DFT results

1. Au2In3Al (P-4m2): r2SCAN meta-GGA computed band-gap energy (incl. SOC) 0.00 eV